Calculated properties

The Zr(Hf) defect in AlHfIr₂Sr [I4̄m2] (1-in-5 replacement) was studied in MS1, where its density of states within about 0.4 eV of the Fermi energy equals 0.507 states/eV per atom.
Within r2SCAN+rVV10, the (110) FeP₄Ru surface [P2/m] (d_slab = 7.3 Å) is found to have an electron work function of 5.0 eV.
PdPt₅Sn₈ [P2/m] was studied in MACE-MPA-0 (machine-learned potential), where its incompressibility equals 98 GPa.
SrAgIn2 [Cmcm] was studied in HISS, where its density of states within about 0.4 eV of the Fermi energy equals 0.295 states/eV per atom.
The Ti(Nb) defect in HfMo₃Nb₂ [P4/mmm] (1-in-8 replacement) was studied in r2SCAN, where its density of states within about 0.4 eV of the Fermi energy equals 1.068 states/eV per atom.
Within PBEsol, Al₅Co₂Hf [I4/mmm] is found to have a second-order elastic constant C33 of 218.1 GPa, a second-order elastic constant C44 of 104.7 GPa, a Voigt-Reuss-Hill Poisson ratio ν_VRH of 0.215, a polycrystalline longitudinal elastic wave velocity vl of 6.431 km/s, a polycrystalline shear wave velocity of 3.875 km/s and a Debye temperature from elastic wave velocities of 528.5 K.
the (0001) Fe₃Pt surface [P6₃/mmc] (d_slab = 19.2 Å) was studied in r2SCAN, where its theoretical electronic band gap equals 0.0 eV.
A two-dimensional crystal of BrHSZr [R3m] (4-layer) was studied in r2SCAN+D3(BJ) (remark: doubtful), where its electron work function equals 7.0 eV.
Within PET-MAD-S 1.6 (machine-learned potential), ordered ScTe₀.₇₅Se₀.₂₅ [C2/m] is found to have an incompressibility of 69 GPa.
Ta4AlB10 [P6/mmm] was studied in r2SCAN+SOC, where its density of states within about 0.4 eV of the Fermi energy equals 0.244 states/eV per atom.
Within TM, the S(O) defect in Ba₂LaO₆Ta [R3̄] (1-in-18 replacement) (remark: doubtful: it includes the strain energy of another functional's geometry) is found to have a ΔE_sub of 2.7 eV.
Within r2SCAN, AlCa₂Si [Amm2] is found to have a unit-cell parameter a of 4.130 Å, a b of 4.501 Å, a unit-cell parameter c of 11.20 Å, a theoretical density of 2.158 g/cm3, a nearest-neighbor distance averaged over all atoms of 2.853 Å and a minimum interatomic distance of 2.536 Å.
the (001) InMg₃Zn surface [C2/m] (d_slab = 9.3 Å) was studied in PBEsol, where its surface energy equals 0.7 J m-2.
Within SevenNet-0 (machine-learned potential), Pd₈PtTe₆ [Pm] (middle dopant–dopant configuration) is found to have an E_int of the pair (< 0 for attraction) of -0.159 eV.
A two-dimensional crystal of ordered GaTe₀.₂₅Se₀.₂₅S₀.₅ [Pm] (3-layer) was studied in PET-OMat-S+D3(BJ) (machine-learned potential), where its cleavage energy equals 0.3 J m-2.
The (11-20) surface of CoCu3 [P-6m2] (7.5 Å film) was studied in r2SCAN, where its electron work function equals 4.4 eV.
Within PBEsol, Au₆CoMnPd [Cm] is found to have a mixing energy relative to Mn₂PdAu₆ and Co₂PdAu₆ in the C2/m structure of 0.434 meV per atom, a Voigt-Reuss-Hill Poisson ratio ν_VRH of 0.386, a polycrystalline longitudinal elastic wave velocity vl of 3.742 km/s, a polycrystalline shear wave velocity of 1.612 km/s and a Debye temperature from elastic wave velocities of 216.3 K.
Within r2SCAN+rVV10, AuPd₂Sn₄ [R3̄m] is found to have a density of states within about 0.4 eV of the Fermi energy of 0.337 states/eV per atom.
Within r2SCAN, S substituting for B (site 2 of 3) in HfFeB4 [Cmmm] (1 in 16) is found to have a density of states within about 0.4 eV of the Fermi energy of 0.350 states/eV per atom.
Within HSE06, Si₂TaZr₃ [Fmm2] is found to have a density of states within about 0.2 eV of the Fermi energy of 0.356 states/eV per atom.
Al₂BaGa₃Zn₂ [Cm] was studied in WC, where its density of states within about 0.4 eV of the Fermi energy equals 0.284 states/eV per atom.
Within sX-LDA, MgF2 [Pbcn] is found to have a theoretical direct gap Eg,dir of 9.558 eV. In the lab, MgF2 (P42/mnm) shows a band gap of 12.2 eV.
The In(Re) defect in a sheet of ReSe₄Zr (1-in-6 replacement) was studied in PBEsol, where its density of states within about 0.4 eV of the Fermi energy equals 0.432 states/eV per atom.
Within PET-MAD-S 1.6 (machine-learned potential), the neutral V(Pt) defect (next to 5 Se and 1 Te) in Pt₃SSe₃Te₂ [Cm] (27-atom cell, μi = μi(pure element)) (remark: doubtful: it includes the strain energy of another functional's geometry) is found to have an E_f of 2.3 eV.
The Mo(V) defect in S₄V₃ [P6₃/m] (1-in-12 replacement) was studied in HSE06, where its density of states within about 0.4 eV of the Fermi energy equals 0.181 states/eV per atom.
Within WC, MnPdTe4 [P2/m] is found to have a net magnetization of 0.4 Bohr magnetons per atom.
Within HSE06, the (112̄0) CdCrIO₆ surface [P312] (d_slab = 5.1 Å) (remark: not the ground state) is found to have a nearest-neighbor distance averaged over all atoms of 1.791 Å, a slab thickness d between the centres of the outermost atoms of 4.880 Å and a minimum interatomic distance of 1.618 Å.
Sr2MnCu3As4 [P-4m2] was studied in r2SCAN (remark: not the ground state), where its unit-cell parameter a equals 4.351 Å and its unit-cell parameter c equals 10.20 Å.
MoReS₃Se [Pmm2] was studied in r2SCAN, where its density of states within about 0.4 eV of the Fermi energy equals 0.476 states/eV per atom.
HfNZr₂ [Cmc2₁] was studied in r2SCAN, where its mean atomic volume equals 18 Å³ per atom.
the (001) CaGePt surface [P2₁/c] (d_slab = 13.9 Å) was studied in HSE06, where its theoretical electronic band gap equals 0.0 eV.
Within r2SCAN, the neutral V(Fe) defect in CoFeSb₂Ti₂ [P4̄m2] (supercell of 24 atoms) is found to have an average outward breathing displacement of the defect's nearest neighbours of -0.020 Å and a largest displacement of a host atom of 0.060 Å.